Computed values

| formula | symmetry | theory | remark | heat of formation [eV per atom] |
|---|---|---|---|---|
| Mg2GaN | R-3m | DFT (PBEsol) | - | -0.46 |
| TiSi4C5 | R3m | PET-OMat-S (machine-learned potential) | - | -0.19 |
| Ti<sub>2</sub>VW<sub>3</sub> | P4/mmm, No. 123 | MACE-MPA-0 (machine-learned potential) | - | 0.03 |
| Ba<sub>2</sub>LaRhO<sub>6</sub> | C2/m, No. 12 | vdW-DF-cx | doubtful: it includes the strain energy of another functional's geometry | -2.51 |
| Sr<sub>2</sub>Bi<sub>2</sub>Se<sub>7</sub> | Imma, No. 74 | SevenNet-0 (machine-learned potential) | - | -0.79 |
| SrWAs3 | C2/m | DFT (r2SCAN) | - | -0.29 |
| NbTi<sub>4</sub>N<sub>5</sub> | I4/mmm, No. 139 | rev-vdW-DF2 | doubtful: it includes the strain energy of another functional's geometry | -1.82 |
| ordered Sn<sub>1.5</sub>Ge<sub>0.5</sub>Pb<sub>5</sub> | R3m, No. 160 | PET-MAD-S 1.6 (machine-learned potential) | - | 0.17 |